First-principles data

* Fe_4/SiO2(101) (α-cristobalite, 2.4 OSiMe3 nm⁻², 2.4 OH nm⁻²), lowest form found, unreacted with the surface: DFT-PBEsol (remark: the same calculation in r2SCAN+rVV10 missed its lab check; may include a change of the surface itself; an atom lies within the surface; rests on an intact structure that is metastable against reacting with the surface) E_b/n relative to isolated adatoms (positive = attractive) 2.36 eV, single-atom removal energy, referenced to an isolated adatom on the surface 3.81 eV, excess energy per atom relative to the bulk metal 2.64 eV, E_b/n relative to isolated gas-phase atoms (positive = bound) 3.02 eV, E_2 + E_2 − E_N (adsorbed clusters, N the total number of atoms) 4.17 eV